Simulation summary

compound; space group; system; functional; remark; ionization potential [eV]
β-TaNO; -; (110) surface, 10.5 Å film; DFT-r2SCAN; -; 5.5
Al4PAs2Sb; I-42m; (100) surface, 14.4 Å film; PBEsol+D3(BJ); -; 5.1
LaZnPO; No. 129; (100) surface, 10.0 Å film; N12-SX; -; 4.1
Mo4S5Se2Te; Pm; sheet, 2 layers; rVV10; doubtful; 4.8
Rb2Sb2Al2O7; No. 164; (10-11) surface, 12.7 Å film; HSEsol; -; 5.5
AgBSe2; -; thin (110)-oriented layer, about 8 Å thick (on the ordered crystal's own axes), with S for the outermost Se; DFT-r2SCAN; -; 5.7
NaRhF6; No. 225; (001) surface, 12.5 Å film; DFT-HSE06; -; 9.5
HfTe5; No. 8; two-dimensional crystal, 2 layers; HSE06+D3; -; 5.0
Sc2O2ClBr; -; point defect Se_Br in a sheet, 1 in 4; MS-PBEl; doubtful; 6.9
Ga2Al3AsSb4; No. 8; (010) surface, 8.6 Å film; r2SCAN+D3(BJ)-ATM; -; 5.1
HfTiS2Se2; No. 6; two-dimensional crystal, 1 layer; r2SCAN+D3(BJ); -; 5.8
BiSbTe3; R3m; sheet, 2 layers; rev-vdW-DF2; doubtful; 5.1
γ-MnO2; No. 12; (001) surface, 10.5 Å film; DFT (LDA); not the ground state; 7.0
ordered InP0.5As0.5; No. 29; (100) surface, 10.9 Å film; DFT-PBEsol; -; 4.9
wolframite-type GaNbO4; -; (010) surface, 5.6 Å film; EV93; doubtful: the cells may differ in a second way, such as a distortion that only some of them made, so their differences needn't come from the stated change; 6.9
Pb2STe; C2/m; (001) surface, 7.2 Å film; HISS; -; 4.4
SnGe5; P21/m; (010) surface, 6.2 Å film, hydrogen-capped; vdW-DF2; -; 5.0
MgZn3SeTe3; No. 8; (010) surface, 10.7 Å film; DFT-HSE06; -; 6.0
CaCuO2; No. 63; (001) surface, 7.7 Å film; DFT-HSE06; -; 4.7
ordered MoSe0.5Te1.5; No. 12; two-dimensional crystal, 1 layer; rMS-RPBEl; doubtful; 4.8
Sr2SiO4; No. 70; (001) surface, 16.1 Å film; r2SCAN+D4; -; 6.0
BeTlBr3; No. 12; (001) surface, 10.8 Å film; r2SCAN+rVV10; -; 6.9
CsScCdCl6; No. 149; (11-20) surface, 13.3 Å film; DFT (LDA); -; 7.3
ZrReS4; No. 12; two-dimensional crystal, 2 layers; DFT-HSE06; -; 6.2